Simulation summary

Formula; Space group; Functional; Formation energy from the elements [eV/atom]; experiment
ZrW₂O₆; P4₂/mnm; DFT-r2SCAN; -2.5; -
MnCr2O8; P-3; r²SCAN+rVV10; -1.8; -
molybdomenite (lead selenite); -; r²SCAN+rVV10; -1.2; formation enthalpy -537.6 kJ/mol (monoclinic, 298 K)
ZrVO₄; Cmmm; r²SCAN+U; -3.1; -
LaPtGa; Pnma; DFT-r2SCAN; -1.1; -
Mn2Co2Zn; P4/m; DFT-r2SCAN; -0.1; -
Ti₅Sb₃Se; P6₃/mcm; DFT-PBEsol; -0.7; -
RbPt₂S₃; R-3m; DFT-r2SCAN; -0.8; -